Calculated properties

We ran r²SCAN on As2Pt2Sr (P2_1/c, No. 14) and found that its platinum 5d occupation number per atom is 9.0, its platinum 5d band centre (filled states only, Fermi level at zero) is -3.66 eV, its arsenic 4s occupation number per atom is 1.7, its arsenic 4s band centre (filled states only, Fermi level at zero) is -11.55 eV, its arsenic 4p occupation number per atom is 3.7 and its arsenic 4p band centre (filled states only, Fermi level at zero) is -4.16 eV. When As4Ir3La2Ru (P-4m2, No. 115) is calculated with r²SCAN, the lanthanum 5d occupation number per atom is 2.2, the lanthanum 5d band centre (filled states only, Fermi level at zero) is -2.99 eV, the lanthanum 4f occupation number per atom is 0.2, the lanthanum 4f band centre (filled states only, Fermi level at zero) is -2.03 eV, the ruthenium 4d occupation number per atom is 7.3 and the ruthenium 4d band centre (filled states only, Fermi level at zero) is -2.43 eV. We ran r²SCAN on FePb3Zr5 (P6_3/mcm, No. 193) and found that its zirconium 4d occupation number per atom is 3.1, its zirconium 4d band centre (filled states only, Fermi level at zero) is -1.64 eV, its iron 3d occupation number per atom is 6.7, its iron 3d band centre (filled states only, Fermi level at zero) is -2.27 eV, its lead 6s occupation number per atom is 1.5 and its lead 6s band centre (filled states only, Fermi level at zero) is -9.20 eV. We ran r²SCAN on Eu3Ge4Ir4 (I-43m, No. 217) and found that its germanium 4s occupation number per atom is 1.3, its germanium 4s band centre (filled states only, Fermi level at zero) is -9.33 eV, its germanium 4p occupation number per atom is 2.7 and its germanium 4p band centre (filled states only, Fermi level at zero) is -3.58 eV. When La2Mn4O11Sr2 (I4/mmm, No. 139) is calculated with r2SCAN+U, the lanthanum 5d occupation number per atom is 1.1, the lanthanum 5d band centre (filled states only, Fermi level at zero) is -4.22 eV, the lanthanum 4f occupation number per atom is 0.2, the lanthanum 4f band centre (filled states only, Fermi level at zero) is -3.23 eV, the manganese 3d occupation number per atom is 4.9 and the manganese 3d band centre (filled states only, Fermi level at zero) is -4.41 eV. When Np3O12Rb2Y (P-1, No. 2) is calculated with r2SCAN+U, the rubidium 4p occupation number per atom is 6.0, the VBM-referenced center of mass of the occupied Rb 4p partial DOS is -9.59 eV, the yttrium 4d occupation number per atom is 1.1, the VBM-referenced center of mass of the occupied Y 4d partial DOS is -2.86 eV, the neptunium 6d occupation number per atom is 1.7 and the VBM-referenced center of mass of the occupied Np 6d partial DOS is -3.24 eV. We ran r²SCAN on Pt13In9 (C2/m) and found that its platinum 5d occupation number per atom is 9.1, its platinum 5d band centre (filled states only, Fermi level at zero) is -3.24 eV, its indium 5s occupation number per atom is 1.1, its indium 5s band centre (filled states only, Fermi level at zero) is -6.54 eV, its indium 5p occupation number per atom is 2.0 and its indium 5p band centre (filled states only, Fermi level at zero) is -4.29 eV. When PaS7Sn4 (Cm, No. 8) is calculated with r2SCAN+rVV10, the sulfur 3p occupation number per atom is 4.5 and the sulfur 3p band centre (filled states only, Fermi level at zero) is -3.48 eV. We ran r²SCAN on Ag8SnZn2 (C2/m, No. 12) and found that its silver 4d occupation number per atom is 9.9, its silver 4d band centre (filled states only, Fermi level at zero) is -5.00 eV, its zinc 3d occupation number per atom is 10, its zinc 3d band centre (filled states only, Fermi level at zero) is -7.78 eV, its tin 5s occupation number per atom is 1.7 and its tin 5s band centre (filled states only, Fermi level at zero) is -7.50 eV. When C10H15N5O2 (P-1, No. 2) is calculated with r2SCAN+rVV10, the carbon 2p occupation number per atom is 2.7, the VBM-referenced center of mass of the occupied C 2p partial DOS is -5.24 eV, the hydrogen 1s occupation number per atom is 0.7, the VBM-referenced center of mass of the occupied H 1s partial DOS is -5.37 eV, the oxygen 2p occupation number per atom is 4.5 and the VBM-referenced center of mass of the occupied O 2p partial DOS is -3.99 eV. When CrTi (P2_1/m, No. 11) is calculated with r²SCAN, the titanium 3d occupation number per atom is 2.9, the titanium 3d band centre (filled states only, Fermi level at zero) is -1.61 eV, the chromium 3d occupation number per atom is 5.1 and the chromium 3d band centre (filled states only, Fermi level at zero) is -1.95 eV. When As2Li2Si (Ibam, No. 72) is calculated with r²SCAN, the silicon 3p occupation number per atom is 2.5, the arsenic 4s occupation number per atom is 1.6, the VBM-referenced center of mass of the occupied As 4s partial DOS is -9.98 eV, the arsenic 4p occupation number per atom is 4.1 and the VBM-referenced center of mass of the occupied As 4p partial DOS is -2.09 eV. We ran r2SCAN+U on NiO10P2Ti2 (P2_1/c, No. 14) and found that its nickel 3d occupation number per atom is 8.2, its VBM-referenced center of mass of the occupied Ni 3d partial DOS is -2.22 eV, its titanium 3d occupation number per atom is 1.9, its VBM-referenced center of mass of the occupied Ti 3d partial DOS is -3.32 eV, its phosphorus 3p occupation number per atom is 1.0 and its VBM-referenced center of mass of the occupied P 3p partial DOS is -5.56 eV. When Sc4RhIr2Ga (R-3m) is calculated with r²SCAN, the scandium 3d occupation number per atom is 1.8, the scandium 3d band centre (filled states only, Fermi level at zero) is -2.69 eV, the rhodium 4d occupation number per atom is 8.4, the rhodium 4d band centre (filled states only, Fermi level at zero) is -2.89 eV, the iridium 5d occupation number per atom is 8.1 and the iridium 5d band centre (filled states only, Fermi level at zero) is -3.04 eV. We ran r²SCAN on GePd3Pt (C2/m, No. 12) and found that its palladium 4d occupation number per atom is 9.3, its palladium 4d band centre (filled states only, Fermi level at zero) is -2.76 eV, its platinum 5d occupation number per atom is 9.0, its platinum 5d band centre (filled states only, Fermi level at zero) is -3.32 eV, its germanium 4s occupation number per atom is 1.4 and its germanium 4s band centre (filled states only, Fermi level at zero) is -9.70 eV. When HfZrPt6 (P63/mmc) is calculated with r²SCAN, the hafnium 5d occupation number per atom is 2.9, the hafnium 5d band centre (filled states only, Fermi level at zero) is -3.88 eV, the zirconium 4d occupation number per atom is 2.9, the zirconium 4d band centre (filled states only, Fermi level at zero) is -4.10 eV, the platinum 5d occupation number per atom is 9.0 and the platinum 5d band centre (filled states only, Fermi level at zero) is -3.85 eV. We ran r2SCAN+U on CoCu3F12Fr2 (C2/m, No. 12) and found that its copper 3d occupation number per atom is 8.9, its copper 3d band centre (filled states only, Fermi level at zero) is -3.42 eV, its cobalt 3d occupation number per atom is 6.7, its cobalt 3d band centre (filled states only, Fermi level at zero) is -6.02 eV, its fluorine 2p occupation number per atom is 5.7 and its fluorine 2p band centre (filled states only, Fermi level at zero) is -4.38 eV. We ran r2SCAN+rVV10 on AmFrTe3Zn (Cmcm, No. 63) and found that its zinc 3d occupation number per atom is 10, its zinc 3d band centre (filled states only, Fermi level at zero) is -7.06 eV, its americium 6d occupation number per atom is 2.1, its americium 5f occupation number per atom is 6.6, its americium 5f band centre (filled states only, Fermi level at zero) is -0.72 eV and its tellurium 5s occupation number per atom is 1.7. We ran r2SCAN+rVV10 on Y8GeSi3Te4 (R-3m) and found that its silicon 3p occupation number per atom is 3.3, its silicon 3p band centre (filled states only, Fermi level at zero) is -1.29 eV, its tellurium 5s occupation number per atom is 1.7, its tellurium 5s band centre (filled states only, Fermi level at zero) is -11.70 eV, its tellurium 5p occupation number per atom is 4.6 and its tellurium 5p band centre (filled states only, Fermi level at zero) is -3.34 eV. We ran r2SCAN+rVV10 on tin(II) oxide (Pbcm, No. 57) and found that its tin 5s occupation number per atom is 1.5, its VBM-referenced center of mass of the occupied Sn 5s partial DOS is -4.59 eV, its tin 5p occupation number per atom is 1.3, its VBM-referenced center of mass of the occupied Sn 5p partial DOS is -3.27 eV, its oxygen 2p occupation number per atom is 5.0 and its VBM-referenced center of mass of the occupied O 2p partial DOS is -3.94 eV. When InPt2Sc2 (Immm, No. 71) is calculated with r²SCAN, the scandium 3d occupation number per atom is 1.8, the scandium 3d band centre (filled states only, Fermi level at zero) is -2.49 eV, the platinum 5d occupation number per atom is 9.0, the platinum 5d band centre (filled states only, Fermi level at zero) is -3.93 eV, the indium 5s occupation number per atom is 1.2 and the indium 5s band centre (filled states only, Fermi level at zero) is -6.52 eV. We ran r²SCAN on SnTaTi2 (Cmcm, No. 63) and found that its titanium 3d occupation number per atom is 2.9, its titanium 3d band centre (filled states only, Fermi level at zero) is -1.40 eV, its tantalum 5d occupation number per atom is 4.2, its tantalum 5d band centre (filled states only, Fermi level at zero) is -1.50 eV, its tin 5s occupation number per atom is 1.3 and its tin 5s band centre (filled states only, Fermi level at zero) is -8.31 eV. We ran r²SCAN on Cu13Fe2Ge2S16 (P-43m, No. 215) and found that its copper 3d occupation number per atom is 9.6, its copper 3d band centre (filled states only, Fermi level at zero) is -2.37 eV, its iron 3d occupation number per atom is 6.2, its iron 3d band centre (filled states only, Fermi level at zero) is -3.83 eV, its germanium 4s occupation number per atom is 1.3 and its germanium 4s band centre (filled states only, Fermi level at zero) is -10.55 eV. We ran r²SCAN on Ag4Sc3Si4 (Immm, No. 71) and found that its scandium 3d occupation number per atom is 1.9, its scandium 3d band centre (filled states only, Fermi level at zero) is -2.06 eV, its silver 4d occupation number per atom is 9.7, its silver 4d band centre (filled states only, Fermi level at zero) is -5.94 eV, its silicon 3p occupation number per atom is 3.4 and its silicon 3p band centre (filled states only, Fermi level at zero) is -3.29 eV.